Calculations on Hf(NMe2)4 adsorbed on bare cubic TaN(100), distorted (coverage 0.65 per nm², intact) with r2SCAN+rVV10 (remark: the thin slab distorts; the surface is metastable, as it has a lower form) yield a shortest bond from adsorbate N to surface Ta of 2.30 Å, a shortest bond from adsorbate Hf to surface N of 2.06 Å, a largest change in Hf-N bond length on adsorption of 0.261 Å, a largest change in C-N bond length on adsorption of 0.027 Å and a largest change in C-H bond length on adsorption of -0.012 Å.